First-principles data

Formula	System	Functional	Remark	Result
wurtzite AlN with Zn on 16.7% of the cation sites and Zr on 16.7% of the cation sites	stress-free, one quasi-random Al32Zn8Zr8N48 cell	DFT-PBEsol	not checked against measurements	lattice constant a 3.225 Å; lattice constant c 5.055 Å
lone C ad-atom on Mo(110)	-	DFT-PBEsol	not checked against measurements	adsorption energy from the free atom (negative if bound) -8.480 eV
4H-SiC	Co dopant on a Si site (Co_Si), 4H, Si(h) site, charge state -2, 3 unpaired electrons, free-carrier scattering neglected, defect concentration 1×10²⁰ cm⁻³, directionally averaged	PBEsol (partly with r2SCAN force constants) + T-matrix and Boltzmann transport	the same calculation in r2SCAN missed its lab check on dopants that give free carriers; the defect's scattering is probably a little low; leaves out scattering by the defect's spin or reorientation; from a small supercell, whose images affect the defect strongly	reduction of the lattice thermal conductivity at 300 K 53 %; added thermal resistivity at 300 K 2.7 m K/kW
2×1 reconstruction of the Si0.5Ge0.5 (100) surface terminated with one chlorine per dimerized atom	reaction SiH2Cl2 → SiH2Cl* + Cl* (opening one of the surface's Si-Ge bonds), in-plane cell area 1.22 nm², pressure of the gas 10 Pa	transition-state theory on optB88-vdW//r2SCAN+rVV10	r2SCAN+rVV10 missed its lab check on sticking probabilities; a lower path may exist; one random arrangement of the alloy; the product can fall back, so it assumes a further step that takes 1 s; with estimated vibrations	log10 of the net rate per site in s⁻¹, ignoring competing reactions (150 °C) -25.6; log10 of the net rate per site in s⁻¹, ignoring competing reactions (250 °C) -23.2; log10 of the net rate per site in s⁻¹, ignoring competing reactions (350 °C) -21.6; log10 of the net rate per site in s⁻¹, ignoring competing reactions (450 °C) -20.4
gaseous IrH(C2H4)CpI	-	ωB97X-D3(BJ)	-	dipole moment 5.75 D
α-quartz SiO2(10-10) with 7.6 vicinal silanols per nm²	etch step (*O)3Si(OH) + HF(g) → (*O)3SiF + H2O(g) (HF replacing OH, with a neighbouring group of the surface as the proton's relay), 1.31 nm² surface cell	HSE06-D3(BJ)//r2SCAN+rVV10 with a CCSD(T) cluster correction	not checked against measurements	adsorption energy before reaction (negative if bound) -0.61 eV; reaction energy (from the separated reactants to the separated products) -0.02 eV; reaction energy (from the separated reactants to the adsorbed products, before desorption) -0.35 eV; desorption energy of the gaseous product 0.33 eV
gas-phase dissociation Sn(OH)(dmap) → Sn(OH) + dmap	dmap: 1-dimethylamino-2-propoxo	B2GP-PLYP-D3(BJ)//ωB97X-D3(BJ)	not checked against measurements	bond dissociation energy at 0 K 4.38 eV
SiH3SiHSiH3/NiSi(111) adsorption system (Ni/Si-terminated, precovered with 2.6 Si atoms nm⁻²)	surface cell area 1.16 nm²	rev-vdW-DF2	-	shortest bond from adsorbate Si to surface Si 2.37 Å; longest Si-H bond length within the adsorbate 1.50 Å; longest Si-Si bond length within the adsorbate 2.36 Å